Calculations on Pbca HfO2(001) on Pmc21 ScAlN2(010) [wurtzite (10-10)] with r2SCAN+rVV10 yield a work of separation of 2.24 J/m^2, a shortest interatomic distance across the interface of 2.02 Å and a dipole potential step across the interface of 2.05 eV.
Calculations on D03 LaMg$_{3}$ (110)/chalcopyrite AgInTe$_{2}$ (110) with r2SCAN+rVV10 (remark: this method failed a lab check: work of separation) yield a work of separation of 1.44 J/m^2.